FeRuTiGe (F-43m, no. 216) by SCAN+rVV10 => onset of strong absorption (10 per μm) 1.453 eV, reflectance at 589 nm 54.27 %, refractive index at 589 nm 6.139, extinction coefficient at 589 nm 1.650, refractive index at 193 nm 1.548, extinction coefficient at 193 nm 2.337
TiPbGeO₅ (C2/c, no. 15) by DFT-r2SCAN => onset of strong absorption (10 per μm) 3.101 eV, reflectance at 589 nm 18.16 %, refractive index at 589 nm 2.485, extinction coefficient at 589 nm 0.000, refractive index at 193 nm 2.161, extinction coefficient at 193 nm 1.121
HfZrMo4O16 (C2), +1% biaxial strain in the (001) plane by evGW0@r²SCAN => onset of strong absorption (10 per μm) 5.235 eV, reflectance at 589 nm 13.60 %, refractive index at 589 nm 2.169, extinction coefficient at 589 nm 0.000, refractive index at 193 nm 3.008, extinction coefficient at 193 nm 1.214
ZnCu₂SiS₄ (Pmn2₁, no. 31), +0.75% uniaxial deformation along [001] by DFT-r2SCAN => onset of strong absorption (10 per μm) 3.197 eV, reflectance at 589 nm 23.55 %, refractive index at 589 nm 2.885, extinction coefficient at 589 nm 0.047, refractive index at 193 nm 2.570, extinction coefficient at 193 nm 1.573
ordered CdS₀.₇₅Te₀.₁₂₅Se₀.₁₂₅ (Pm, no. 6) by B3LYP => onset of strong absorption (10 per μm) 3.609 eV, reflectance at 589 nm 18.13 %, refractive index at 589 nm 2.483, extinction coefficient at 589 nm 0.008, refractive index at 193 nm 2.334, extinction coefficient at 193 nm 1.254
AlLuZnSe₄ (I-4, no. 82), pressurized to 1 GPa by DFT-PBEsol => onset of strong absorption (10 per μm) 2.735 eV, reflectance at 589 nm 30.36 %, refractive index at 589 nm 3.455, extinction coefficient at 589 nm 0.019, refractive index at 193 nm 1.759, extinction coefficient at 193 nm 2.043
rock-salt SnTe, +1% uniaxial deformation along [111] by DFT-r2SCAN => onset of strong absorption (10 per μm) 0.737 eV, reflectance at 589 nm 72.21 %, refractive index at 589 nm 2.962, extinction coefficient at 589 nm 5.191, refractive index at 193 nm 1.570, extinction coefficient at 193 nm 1.663 [experimental value: unstrained SnTe (Fm-3m): refractive index = 6.5 (at 1000 nm, 298 K)]
Ba₂KO₆I (R-3, no. 148) by revTPSS => onset of strong absorption (10 per μm) 5.075 eV, reflectance at 589 nm 10.39 %, refractive index at 589 nm 1.952, extinction coefficient at 589 nm 0.000, refractive index at 193 nm 2.382, extinction coefficient at 193 nm 0.420
ordered Mg₂Zn₀.₅Hg₀.₅As₂ (P3m1, no. 156), -3% uniaxial deformation along [0001] by DFT-PBEsol => onset of strong absorption (10 per μm) 1.357 eV, reflectance at 589 nm 44.74 %, refractive index at 589 nm 4.579, extinction coefficient at 589 nm 1.421, refractive index at 193 nm 0.873, extinction coefficient at 193 nm 2.430
YbLaH₂O₄ (Pm, no. 6), biaxially strained by -0.8% in the (100) plane by DFT-PBEsol => onset of strong absorption (10 per μm) 4.941 eV, reflectance at 589 nm 12.13 %, refractive index at 589 nm 2.069, extinction coefficient at 589 nm 0.000, refractive index at 193 nm 2.354, extinction coefficient at 193 nm 0.875
WO₃ (P6₃22, no. 182) by DFT-HSE06 => onset of strong absorption (10 per μm) 3.051 eV, reflectance at 589 nm 24.05 %, refractive index at 589 nm 2.925, extinction coefficient at 589 nm 0.000, refractive index at 193 nm 1.112, extinction coefficient at 193 nm 1.842 [experimental value: WO3 (P21/c): refractive index = 2.5 (single crystal, 298 K, mean of principal indices, modified Chaulnes method)]
VMgO₃ (Cmcm, no. 63), (010) in-plane biaxial strain of -3%, no out-of-plane cell relaxation by DSH => onset of strong absorption (10 per μm) 7.546 eV, reflectance at 589 nm 5.723 %, refractive index at 589 nm 1.629, extinction coefficient at 589 nm 0.000, refractive index at 193 nm 1.786, extinction coefficient at 193 nm 0.000